At the r²SCAN level, CaCuAs (space group P6_3/mmc) shows a G of 50 GPa and a modulus of elasticity in tension of 121 GPa. At the GGA-PBE level, Zr2O3 (space group P4_2/nmc) shows a G of 117 GPa and a modulus of elasticity in tension of 300 GPa. According to r2SCAN+rVV10, CuCo2O4H (space group R-3m) has a G of 75 GPa and a modulus of elasticity in tension of 201 GPa. According to r²SCAN, HfMoSn4 (space group F222) has a G of 45 GPa and a modulus of elasticity in tension of 117 GPa. According to r2SCAN+rVV10, CsCoO2 (space group Cmcm) has a G of 14 GPa and a modulus of elasticity in tension of 38 GPa. At the r²SCAN level, LaNiIn2 (space group Cmcm) shows a G of 29 GPa and a modulus of elasticity in tension of 76 GPa. At the r²SCAN level, NaRu2P2 (space group I4/mmm) (no spin) shows a G of 65 GPa and a modulus of elasticity in tension of 160 GPa. At the r²SCAN level, CoMnO3(OH) (space group P2_1) shows a G of 146 GPa and a modulus of elasticity in tension of 357 GPa. According to r²SCAN, LaLuO3 (space group Pnma) (no spin) has a G of 75 GPa and a modulus of elasticity in tension of 193 GPa. According to r²SCAN, ScVSi (space group P-62m) has a G of 87 GPa and a modulus of elasticity in tension of 212 GPa. At the r²SCAN level, NaPS3 (space group P21/m) shows a G of 5.4 GPa and a modulus of elasticity in tension of 14 GPa. According to r²SCAN, GdSnGe (space group Cmcm) has a G of 43 GPa and a modulus of elasticity in tension of 107 GPa. At the r²SCAN level, GdRe2 (space group P63/mmc) shows a G of 36.8 GPa and a modulus of elasticity in tension of 104 GPa. At the r²SCAN level, TiMnPdAl (space group F-43m) shows a G of 30 GPa and a modulus of elasticity in tension of 83 GPa. At the r²SCAN level, ZrW2 (space group P6_3/mmc) (no spin) shows a G of 87.8 GPa and a modulus of elasticity in tension of 233 GPa. According to r²SCAN, PtSiSb (space group P2_13) has a G of 13 GPa and a modulus of elasticity in tension of 37 GPa.